Calculated properties

## RuO₂ (ruthenia) (space group P4₂/mnm, tetragonal), Heᵢ diffusion, highest saddle point along the three-dimensional migration path, He adjacent to 4 O and 3 Ru
r2SCAN results
remark: run without spin, though r2SCAN would give the crystal moments
shortest He-O interatomic distance: 1.81 Å
shortest He-Ru interatomic distance: 1.99 Å
He offset from the nearest ideal O position: 1.68 Å
jump length λ of the helium atom: 3.17 Å